| Formula | Space group | Theory | Free-carrier plasma frequency [eV] | √⟨v_F²⟩ [×10⁵ m/s] | Electrical resistivity times electron MFP [×10⁻¹⁶ Ω m²] |
|---|---|---|---|---|---|
| SrInSn4 | F-43m | r²SCAN | 4.22 | 6.35 | 20.1 |